First-principles data

Task: estimate the r²SCAN+rVV10 result for CF on clean NiAl(110) (coverage 1.08 × 10¹⁴ cm⁻², molecular state) (remark: at best metastable, as a reacted form is lower in r2SCAN+rVV10).
Answer: shortest bond from adsorbate C to surface Al 2.16 Å, shortest bond from adsorbate C to surface Ni 1.90 Å and largest Δr(C–F) upon adsorption 0.105 Å

Task: estimate the rev-vdW-DF2 result for CCHCHCC on Al/Sc-terminated Al3Sc(111).
Answer: shortest C–Al bond length between adsorbate and surface 2.00 Å, shortest C–Sc bond length between adsorbate and surface 2.17 Å, longest C-C bond length in the adsorbate 1.41 Å and longest carbon-hydrogen bond length in the adsorbate 1.10 Å

Task: estimate the rev-vdW-DF2 result for Al(acac)(CH3)2 adsorbed on Al-terminated RuAl(100) (acac: acetylacetonate).
Answer: shortest C–Al bond length between adsorbate and surface 2.19 Å, shortest O–Al bond length between adsorbate and surface 1.92 Å, longest aluminum-carbon bond length in the adsorbate 1.98 Å, longest C-C bond length in the adsorbate 1.52 Å, longest aluminum-oxygen bond length in the adsorbate 1.89 Å and longest carbon-oxygen bond length in the adsorbate 1.48 Å

Task: estimate the rev-vdW-DF2 result for CH3CCHC on the Al-terminated (001) surface of θ-phase CuAl2 (remark: the surface itself rearranges).
Answer: shortest C–Al bond length between adsorbate and surface 1.99 Å, longest C-C bond length in the adsorbate 1.51 Å and length of the C–H bond in the adsorbed state 1.10 Å